calcium platinum silicide (Ca2Pt2Si) (C2/c)
functional: r²SCAN
color coordinate L*: 76
CIE a*: 1
CIELAB b* (+ yellow, − blue): 3
C*: 3

lanthanum nickel aluminum silicide (La2Ni4AlSi) (P-3m1)
functional: r²SCAN
color coordinate L*: 78
CIE a*: 1
CIELAB b* (+ yellow, − blue): 4
C*: 4

ScAl2 intermetallic (P63/mmc)
functional: r²SCAN
color coordinate L*: 83
CIE a*: -2
CIELAB b* (+ yellow, − blue): 6
C*: 6

titanium niobium germanide (Ti5Nb5Ge6) (Amm2)
functional: r²SCAN
color coordinate L*: 77
CIE a*: 1
CIELAB b* (+ yellow, − blue): 3
C*: 3

silver tin selenide (Ag5SnSe6) (C2/m)
functional: r²SCAN
color coordinate L*: 60
CIE a*: 12
CIELAB b* (+ yellow, − blue): 8
C*: 14

Mg5Ag2In intermetallic (I4/mcm)
functional: r²SCAN
color coordinate L*: 94
CIE a*: 0.00
CIELAB b* (+ yellow, − blue): 0.00
C*: 0.00

tantalum vanadium carbide (Ta2V3C4) (C2/m)
functional: r²SCAN
color coordinate L*: 76
CIE a*: 2
CIELAB b* (+ yellow, − blue): 1
C*: 2

NbCo9Al2 intermetallic (P4/mmm)
functional: r²SCAN
color coordinate L*: 79
CIE a*: 4
CIELAB b* (+ yellow, − blue): 0.00
C*: 4

CaPd intermetallic (Cmcm)
functional: r²SCAN
color coordinate L*: 77
CIE a*: 4
CIELAB b* (+ yellow, − blue): 6
C*: 8

zirconium copper silicide (ZrCuSi) (I4/mmm)
functional: r²SCAN
color coordinate L*: 75
CIE a*: -1
CIELAB b* (+ yellow, − blue): 1
C*: 2

Sc4Ni3Pt intermetallic (R-3m)
functional: r²SCAN
color coordinate L*: 66
CIE a*: 8
CIELAB b* (+ yellow, − blue): 1
C*: 8

HfPd5In4 intermetallic (P4/mmm)
functional: r²SCAN
color coordinate L*: 78
CIE a*: 3
CIELAB b* (+ yellow, − blue): 16
C*: 17

tantalum chromium gallium carbide (TaCr3Ga2C2) (P3m1)
functional: r²SCAN
color coordinate L*: 77
CIE a*: -1
CIELAB b* (+ yellow, − blue): 4
C*: 4

AgZn6Ga2 intermetallic (Immm)
functional: r²SCAN
color coordinate L*: 88
CIE a*: -2
CIELAB b* (+ yellow, − blue): -1
C*: 2

barium gallium antimonide (Ba4GaSb4) (P42/nmc)
functional: r2SCAN+rVV10
color coordinate L*: 62
CIE a*: 1
CIELAB b* (+ yellow, − blue): 0.00
C*: 1

L12 Mn3Ge (Pm-3m)
functional: r²SCAN
color coordinate L*: 79
CIE a*: -4
CIELAB b* (+ yellow, − blue): 4
C*: 6